r2SCAN run on CaZn2AlSi [I-4m2] finished: nearest neighbours (Zn–Zn) = 2.44 Å, nearest neighbours (Zn–Al) = 2.56 Å, nearest neighbours (Zn–Si) = 2.56 Å, nearest neighbours (Ca–Zn) = 3.09 Å
r2SCAN run on Mg2MoPt9 [P4/mmm] finished: hydrostatic bulk modulus = 227 GPa
r2SCAN run on BaSrV₄N₈ (barium strontium vanadium nitride) [P3̄1m] finished: quadrupole coupling size (Sr) = 32.3 MHz, highest NQR line (Sr) = 5.38 MHz, field gradient Vzz (V) = 2.07 ×10²¹ V/m², field gradient's asymmetry (V) = 0.00, quadrupole coupling size (V) = 2.61 MHz, highest NQR line (V) = 0.559 MHz
r2SCAN run on intermetallic BaMgAu [P6̄2m] finished: density = 6.71 g/cm³
r2SCAN run on La2Mg4CoCu [Amm2] finished: electrons per atom (filled shells, Cu 3d) = 9.8, band centre from the Fermi level (filled shells, Cu 3d) = -3.20 eV
r2SCAN run on KCr3Te3 [P63/m] finished: distance to the next valence band of its spin = 0.01 eV
r2SCAN run on intermetallic Mg₂Ga₄Sn [P1̄] finished: plasma frequency = 4.62 eV, rms Fermi velocity = 7.76 ×10⁵ m/s, resistivity times mean free path = 19.5 ×10⁻¹⁶ Ω m², lowest plasma frequency = 3.55 eV, highest plasma frequency = 5.99 eV, resistivity times mean free path along best axis = 13.0 ×10⁻¹⁶ Ω m²
r2SCAN run on CuAu4Zn2Ge [R-3m] finished: electrons per atom (filled shells, Ge 4s) = 1.8, band centre from the Fermi level (filled shells, Ge 4s) = -8.40 eV, electrons per atom (filled shells, Ge 4p) = 3.2, band centre from the Fermi level (filled shells, Ge 4p) = -4.13 eV
r2SCAN run on PrPtSi (praseodymium platinum silicide) [I4₁md] finished: mean Bader charge (Pr) = 1.68 e, mean Bader charge (Pt) = -1.79 e, mean Bader charge (Si) = 0.11 e
r2SCAN run on AgCuGeF6 [P-31c] finished: interband onset = 6.51 eV, sunlight absorbed by an opaque piece = 95 %, daylight through a 10 nm film = 97 %, width of hyperbolic range = 0.00 eV, mean interband ε2 from 800 to 2500 nm = 0.41
r2SCAN run on Ca2Pt3Al [R-3m] finished: volume = 18.5 Å³ per atom
r²SCAN+rVV10 run on C₁₂H₈CdI₂N₄O [P2₁] finished: electron density of states mass = 5.1 m_e, effective density of conduction states at 300 K = 2.9e+20 per cm³, distance to the next conduction band = 0.00 eV, hole mass = 16 m_e, hole density of states mass = 9.8 m_e, effective density of valence states at 300 K = 7.6e+20 per cm³
r²SCAN+U run on MgMn₂O₈P₂ [P1] finished: Curie temperature = 21 K, mean field temperature = 37 K, Curie Weiss temperature = -41 K, magnon bandwidth = 4.1 meV
r²SCAN+U+rVV10 run on cubic cesium sodium iron chloride finished: magnetic moment = 0.00 μB per atom
r²SCAN+rVV10 run on La₄HfAs₅ (lanthanum hafnium arsenide) [I4] finished: interband ε2 (0.5 eV) = 7.5, interband ε2 (0.75 eV) = 2.5, interband ε2 (1 eV) = 0.95, interband ε2 (1.25 eV) = 2.1, interband ε2 (1.5 eV) = 6.8, interband ε2 (2 eV) = 9.7
r2SCAN run on Li₂CuCl₃ (lithium copper chloride) [Imm2] finished: nearest neighbours (Cu–Cl) = 2.33 Å, nearest neighbours (Li–Cl) = 2.35 Å